Calculated properties

Task: estimate the PBEsol on r²SCAN+rVV10 geometries result for a shorted FeCAP made of (001)-oriented Pca21 ZrO2 and (111)-oriented, carbon-terminated TaC electrodes (abrupt monodomain MFM stack, ferroelectric of 8 cation layers, rs-TaC strained to its lattice, P with respect to cubic fluorite) (remark: not checked against measurements; an electrode reconstructed).
Answer: through-thickness electric field in the film (positive along P, negative against it) 2.0 MV/cm

Q: What does PBEsol on r²SCAN+rVV10 geometries give for an orthorhombic (Pca2_1) Hf0.5Zr0.5O2(001) ferroelectric capacitor with Pd(111) electrodes at zero bias (8 cation planes in the ordered alloy film, lattice mismatch taken up by straining the fcc palladium, sharp-interface monodomain model, polarization relative to the cubic fluorite parent) (remark: not checked against measurements; the electrode is strained by up to 5.4%)?
A: The through-thickness electric field in the film (positive along P, negative against it) is 3.6 MV/cm.

Q: What does TASK on r²SCAN+rVV10 geometries give for a shorted FeCAP made of (001)-oriented Pca21 Hf0.5Zr0.5O2 and (100)-oriented, oxygen-terminated RuO2 electrodes (8 cation planes thick, ordered alloy, rutile RuO2 strained to fit the film, abrupt single-domain model, polarization counted from cubic fluorite, with 1/2 O removed and 1/2 N added for each outermost cation at its top interface, polarized toward the top interface) (remark: not checked against measurements; an electrode reconstructed; the film became distorted at an interface)?
A: The through-thickness electric field in the film (positive along P, negative against it) is -11.7 MV/cm.

Task: estimate the RPBE on r²SCAN+rVV10 geometries result for a wurtzite-phase Al0.86Sc0.14N (0001) layer between two grounded Co (0001) contacts (8 cation planes across the film, ordered cation sublattice with zigzag chains of the minority species, film's in-plane lattice imposed on hcp Co, abrupt interfaces and a single domain assumed) (remark: not checked against measurements; an electrode reconstructed).
Answer: through-thickness electric field in the film (positive along P, negative against it) 1.3 MV/cm

Q: What does r²SCAN+rVV10 give for tetragonal (P4mm) PbZr0.5Ti0.5O3(001) sandwiched between short-circuited Pd(001) electrodes (16 cation planes thick, ending in (Zr,Ti)O2 below and PbO above, ordered alloy, fcc Pd strained to fit the film, single domain, polarized toward the top interface) (remark: not checked against measurements; sensitive to the k-mesh; sensitive to spin)?
A: The through-thickness electric field in the film (positive along P, negative against it) is 0.7 MV/cm.

Q: What does TASK on r²SCAN+rVV10 geometries give for a (001)-oriented polar orthorhombic Hf0.5Zr0.5O2 film (space group Pca2_1) between two short-circuited ZrN(110) electrodes (ordered alloy, 8 cation layers thick, ZrN (NaCl structure) strained to the film's in-plane lattice, single-domain state, abrupt interfaces, polarization zero at cubic fluorite) (remark: not checked against measurements; the electrode is strained by up to 6.4%; an electrode reconstructed)?
A: The through-thickness electric field in the film (positive along P, negative against it) is -1.6 MV/cm.

Task: estimate the LDA on r²SCAN+rVV10 geometries result for an orthorhombic (Pca2_1) Hf0.5Zr0.5O2(001) ferroelectric capacitor with Mo(110) electrodes at zero bias (8 cation planes thick, ordered alloy, bcc Mo strained to fit the film, single domain, polarization counted from cubic fluorite, with Ge in place of all the outermost cations at its top interface, polarized toward the top interface) (remark: not checked against measurements; an interface reacted).
Answer: through-thickness electric field in the film (positive along P, negative against it) -2.1 MV/cm

Task: estimate the TASK on r²SCAN+rVV10 geometries result for an orthorhombic (Pca2_1) Hf0.5Zr0.5O2(001) ferroelectric capacitor with W(110) electrodes at zero bias (8-cation-layer film, cation-ordered, strained bcc W electrodes matching the film, abrupt single domain, cubic fluorite taken as zero polarization, Mo in place of W in the top electrode's first plane, the top interface at the head of P) (remark: not checked against measurements).
Answer: through-thickness electric field in the film (positive along P, negative against it) 0.5 MV/cm

Q: What does r²SCAN+rVV10 give for a shorted capacitor of tetragonal (P4mm) BaTiO3 (001) on SrO-ended SrRuO3(001) and under Ir(001) (17 cation planes thick, ending in TiO2, cubic perovskite SrRuO3 and fcc Ir strained to fit the film, abrupt single-domain model, polarized away from the top interface) (remark: not checked against measurements; sensitive to spin; a band edge is near the Fermi level in r2SCAN+rVV10, so carriers may spill into the film)?
A: The through-thickness electric field in the film (positive along P, negative against it) is -0.8 MV/cm.

Task: estimate the LDA on r²SCAN+rVV10 geometries result for an orthorhombic (Pca2_1) Hf0.5Zr0.5O2(001) ferroelectric capacitor with Ti(0001) electrodes at zero bias (hcp titanium strained onto a cation-ordered film of 8 cation planes, sharp-interface monodomain model, polarization relative to the cubic CaF₂-type structure) (remark: not checked against measurements; the film became distorted at an interface).
Answer: through-thickness electric field in the film (positive along P, negative against it) -2.6 MV/cm

Q: What does RPBE on r²SCAN+rVV10 geometries give for a capacitor at V = 0 (film: wurtzite Al0.86B0.14N (0001), both electrodes: VN (111) with V termination) (film thickness 8 cation layers, ordered zigzag chains of the minor cation, B1-VN constrained to the film's in-plane lattice, one domain) (remark: not checked against measurements; an interface reacted; sensitive to spin)?
A: The through-thickness electric field in the film (positive along P, negative against it) is 1.4 MV/cm.

Task: estimate the LDA on r²SCAN+rVV10 geometries result for a shorted FeCAP made of (001)-oriented Pca21 ZrO2 and (111)-oriented, nitrogen-terminated TiN electrodes (abrupt monodomain MFM stack, ferroelectric of 8 cation layers, rs-TiN strained to its lattice, P with respect to cubic fluorite) (remark: not checked against measurements; an electrode reconstructed).
Answer: through-thickness electric field in the film (positive along P, negative against it) 8.8 MV/cm